First-principles data

amorphous indium zinc oxide with an atomic In:Zn ratio of 2:1, In atom (bonded to 6 O at 2.10 to 2.30 Å), pristine, quenched model 1
functional: HSE06 on r²SCAN geometries
remark: such values missed their lab check, which had only other elements; a learned potential made the glass
C_Q(¹¹⁵In): -192 MHz

amorphous In-Ga oxide (In:Ga = 1:1), In atom (bonded to 5 O; 2.07 Å from the defect) at an O vacancy (charge +2; the missing O was bonded to 2 In and 1 Ga; nearest metals In at 2.1 Å, In at 2.4 Å, Ga at 2.6 Å, Ga at 3.6 Å and In at 3.7 Å)
functional: r²SCAN
remark: such values missed their lab check, which had only other elements; a learned potential made the glass; includes a lasting rearrangement of the glass
C_Q(¹¹⁵In): -269 MHz
EFG asymmetry parameter η: 0.46

InGaZnO$_4$ quenched into the amorphous state at 270 K ps⁻¹, In atom (bonded to 5 O; to 6 O without the defect; 2.59 Å from the defect) at an O vacancy holding one H (charge -1; as H on metal; the missing O was bonded to 1 In, 1 Ga and 2 Zn; nearest metals Zn at 1.7 Å, Zn at 1.8 Å, Ga at 1.8 Å, In at 2.6 Å and Zn at 3.3 Å)
functional: LAK on r²SCAN geometries
remark: such values missed their lab check, which had only other elements; a learned potential made the glass; it may ionize in a larger cell; metals trap two of the electrons, and in HSE06 such forms are almost never as stable as charge +1
C_Q(¹¹⁵In): -292 MHz

In-Ga-Zn oxide (amorphous, 10:1:1 metal atomic ratio), In atom (bonded to 5 O at 2.11 to 2.21 Å), pristine, quenched model 4
functional: r²SCAN
remark: such values missed their lab check, which had only other elements; a learned potential made the glass; the sign means little, as η is near 1
C_Q(¹¹⁵In): -247 MHz
EFG asymmetry parameter η: 0.99

amorphous indium gallium oxide with an atomic In:Ga ratio of 3:1, In atom (bonded to 5 O; to 6 O without the defect; 2.15 Å from the defect) at an O vacancy (charge 0; the missing O was bonded to 3 In; nearest metals In at 1.7 Å, In at 2.0 Å, In at 2.1 Å, In at 3.7 Å and In at 3.7 Å)
functional: HSE06 on r²SCAN geometries
remark: such values missed their lab check, which had only other elements; a learned potential made the glass; the structure isn't a minimum in HSE06; it may ionize in a larger cell
C_Q(¹¹⁵In): -168 MHz

amorphous indium zinc oxide with an atomic In:Zn ratio of 1:1, In atom (bonded to 6 O; 3.02 Å from the defect) at interstitial H (charge -1; as H on metal; nearest metals In at 1.8 Å, In at 2.0 Å, In at 2.9 Å, In at 2.9 Å and In at 3.0 Å)
functional: HSE06 on r²SCAN geometries
remark: such values missed their lab check, which had only other elements; a learned potential made the glass; usually not the lowest form at this charge
C_Q(¹¹⁵In): -209 MHz

In-Ga-Zn oxide (amorphous, 2:2:1 metal atomic ratio), In atom (neighbours O at 2.07, 2.11, 2.11, 2.22 and 2.22 Å; nearest metal Ga at 3.27 Å; 2.59 Å from the defect) at interstitial H (charge +1; as a hydroxyl; nearest metals In at 2.6 Å, In at 2.8 Å, In at 2.9 Å, In at 3.0 Å and Ga at 3.1 Å)
functional: HSE06 on r²SCAN geometries
remark: such values missed their lab check, which had only other elements; a learned potential made the glass; the sign means little, as η is near 1
C_Q(¹¹⁵In): 195 MHz
EFG asymmetry parameter η: 1

In-Ga-Zn oxide (amorphous, 2:1:1 metal atomic ratio), In atom (bonded to 6 O; 3.39 Å from the defect) at interstitial H (charge -1; as H on metal; nearest metals In at 1.8 Å, In at 1.9 Å, Ga at 2.8 Å, In at 3.4 Å and Ga at 3.5 Å)
functional: HSE06 on r²SCAN geometries
remark: such values missed their lab check, which had only other elements; a learned potential made the glass; usually not the lowest form at this charge
C_Q(¹¹⁵In): 231 MHz

In-Ga-Zn oxide (amorphous, 3:1:2 metal atomic ratio), In atom (bonded to 6 O at 2.07 to 2.49 Å), pristine, quenched model 3
functional: r²SCAN
remark: such values missed their lab check, which had only other elements; a learned potential made the glass
C_Q(¹¹⁵In): 282 MHz
EFG asymmetry parameter η: 0.30

In-Ga-Zn oxide (amorphous, 3:1:1 metal atomic ratio), In atom (bonded to 6 O; 3.24 Å from the defect) at an O vacancy holding one H (charge +1; as H on metal; the missing O was bonded to 3 In; nearest metals In at 2.0 Å, In at 2.1 Å, In at 2.2 Å, In at 3.2 Å and Ga at 3.6 Å)
functional: LAK on r²SCAN geometries
remark: such values missed their lab check, which had only other elements; a learned potential made the glass
C_Q(¹¹⁵In): 207 MHz

amorphous In-Ga-Zn oxide (In:Ga:Zn = 5:1:3), In atom (bonded to 6 O; 3.35 Å from the defect) at interstitial H (charge -1; as H on metal; nearest metals In at 1.9 Å, In at 1.9 Å, In at 2.5 Å, In at 2.8 Å and Zn at 3.3 Å)
functional: r²SCAN
remark: such values missed their lab check, which had only other elements; a learned potential made the glass; usually not the lowest form at this charge
C_Q(¹¹⁵In): -182 MHz
EFG asymmetry parameter η: 0.35

In-Ga-Zn oxide (amorphous, 3:2:1 metal atomic ratio), In atom (bonded to 5 O and 1 H; to 6 O without the defect; 2.27 Å from the defect) at an O vacancy holding one H (charge +1; as H on metal; the missing O was bonded to 3 In and 1 Ga; nearest metals Ga at 2.1 Å, In at 2.2 Å, In at 2.3 Å, In at 2.6 Å and Zn at 3.6 Å)
functional: LAK on r²SCAN geometries
remark: such values missed their lab check, which had only other elements; a learned potential made the glass
C_Q(¹¹⁵In): 214 MHz

In-Ga-Zn oxide (amorphous, 2:3:1 metal atomic ratio), In atom (bonded to 6 O; to 5 O without the defect; 3.56 Å from the defect) at an O vacancy holding one H (charge -1; as H on metal; the missing O was bonded to 2 In, 1 Ga and 1 Zn; nearest metals In at 1.5 Å, In at 1.8 Å, In at 2.6 Å, In at 2.8 Å and Ga at 3.4 Å)
functional: r²SCAN
remark: such values missed their lab check, which had only other elements; a learned potential made the glass; metals trap two of the electrons, and in HSE06 such forms are almost never as stable as charge +1
C_Q(¹¹⁵In): 170 MHz
EFG asymmetry parameter η: 0.65

amorphous indium gallium oxide with an atomic In:Ga ratio of 2:1, In atom (bonded to 6 O; 3.20 Å from the defect) at interstitial H (charge -1; as a hydroxyl; nearest metals Ga at 2.4 Å, In at 2.7 Å, In at 2.8 Å, In at 2.8 Å and In at 3.2 Å)
functional: LAK on r²SCAN geometries
remark: such values missed their lab check, which had only other elements; a learned potential made the glass; it may ionize in a larger cell; metals trap two of the electrons, and in HSE06 such forms are almost never as stable as charge +1
C_Q(¹¹⁵In): -187 MHz

amorphous indium zinc oxide with an atomic In:Zn ratio of 1:3, In atom (bonded to 5 O and 1 H; to 5 O without the defect; 2.20 Å from the defect) at interstitial H (charge -1; as H on metal; nearest metals Zn at 1.6 Å, Zn at 1.8 Å, In at 2.2 Å, Zn at 2.6 Å and Zn at 3.4 Å)
functional: LAK on r²SCAN geometries
remark: such values missed their lab check, which had only other elements; a learned potential made the glass; usually not the lowest form at this charge; includes a lasting rearrangement of the glass; the sign means little, as η is near 1
C_Q(¹¹⁵In): 159 MHz

In-Ga-Zn oxide (amorphous, 2:1:2 metal atomic ratio), In atom (bonded to 5 O and 1 H; to 5 O without the defect; 1.88 Å from the defect) at interstitial H (charge -1; as H on metal; nearest metals Zn at 1.8 Å, In at 1.9 Å, Zn at 2.4 Å, In at 3.3 Å and Zn at 3.4 Å)
functional: HSE06 on r²SCAN geometries
remark: such values missed their lab check, which had only other elements; a learned potential made the glass; usually not the lowest form at this charge
C_Q(¹¹⁵In): 238 MHz

amorphous In-Ga oxide (In:Ga = 1:5), In atom (bonded to 6 O at 2.07 to 2.39 Å), defect-free, quenched sample 2
functional: LAK on r²SCAN geometries
remark: such values missed their lab check, which had only other elements; a learned potential made the glass
C_Q(¹¹⁵In): 242 MHz

In-Ga-Zn oxide (amorphous, 4:2:3 metal atomic ratio), In atom (bonded to 6 O at 2.13 to 2.41 Å), pristine, quenched model 6
functional: HSE06 on r²SCAN geometries
remark: such values missed their lab check, which had only other elements; a learned potential made the glass
C_Q(¹¹⁵In): 169 MHz

In-Ga-Zn oxide (amorphous, 4:1:1 metal atomic ratio), In atom (bonded to 5 O; 2.98 Å from the defect) at interstitial H (charge +1; as a hydroxyl; nearest metals In at 2.7 Å, Ga at 2.7 Å, In at 2.7 Å, In at 2.8 Å and In at 2.9 Å)
functional: r²SCAN
remark: such values missed their lab check, which had only other elements; a learned potential made the glass
C_Q(¹¹⁵In): -288 MHz
EFG asymmetry parameter η: 0.73

amorphous indium zinc oxide with an atomic In:Zn ratio of 5:1, In atom (bonded to 6 O at 2.09 to 2.30 Å), pristine, quenched model 1
functional: HSE06 on r²SCAN geometries
remark: such values missed their lab check, which had only other elements; a learned potential made the glass
C_Q(¹¹⁵In): -196 MHz

amorphous In$_2$O$_3$ (a-In$_2$O$_3$), In atom (bonded to 6 O and 1 H; to 7 O without the defect; 2.03 Å from the defect) at interstitial H (charge -1; as H on metal; nearest metals In at 1.9 Å, In at 2.0 Å, In at 2.8 Å, In at 2.8 Å and In at 3.3 Å)
functional: r²SCAN
remark: such values missed their lab check, which had only other elements; a learned potential made the glass; usually not the lowest form at this charge
C_Q(¹¹⁵In): -129 MHz
EFG asymmetry parameter η: 0.48

In-Ga-Zn oxide (amorphous, 5:1:6 metal atomic ratio), In atom (bonded to 5 O; 2.55 Å from the defect) at interstitial H (charge -1; as a hydroxyl; nearest metals Zn at 2.4 Å, Zn at 2.5 Å, In at 2.6 Å, In at 2.6 Å and In at 3.1 Å)
functional: LAK on r²SCAN geometries
remark: such values missed their lab check, which had only other elements; a learned potential made the glass; it may ionize in a larger cell; metals trap two of the electrons, and in HSE06 such forms are almost never as stable as charge +1; includes a lasting rearrangement of the glass
C_Q(¹¹⁵In): -104 MHz

In-Ga-Zn oxide (amorphous, 1:1:4 metal atomic ratio), In atom (bonded to 5 O; 3.24 Å from the defect) at an O vacancy holding two H (charge +2; as one H on metal and a hydroxyl; the missing O was bonded to 2 Ga and 1 Zn; nearest metals Ga at 1.8 Å, Zn at 1.9 Å, Ga at 2.0 Å, Ga at 3.2 Å and Ga at 3.4 Å)
functional: r²SCAN
remark: such values missed their lab check, which had only other elements; a learned potential made the glass
C_Q(¹¹⁵In): -103 MHz
EFG asymmetry parameter η: 0.88